| Crystal | Space group | Case | Theory | Remark | Static dielectric constant |
|---|---|---|---|---|---|
| SrPbO2 | P-3m1 | - | PBEsol | doubtful | 37.0 |
| potassium peroxide | #194 | - | PBEsol | - | 9.3 |
| Br1 H3 Pb1 | #36 | - | LDA | - | 14.0 |
| ordered Hg0.25Zn0.75S | #156 | biaxially strained by +2% in the (0001) plane | PBEsol | doubtful | 11.6 |
| Br2 Cl1 Cs3 | #164 | - | PBEsol | - | 5.9 |
| ordered AlP0.5As0.5 | #31 | +2.4% [010] uniaxial strain, lateral dimensions fixed | PBEsol | - | 11.3 |
| ordered Al0.5Ga0.5N | #156 | uniaxially strained by +1.2% along [0001] | PBEsol | - | 9.5 |
| LiH3N3C3S3Cl | #160 | - | PBEsol | - | 17.4 |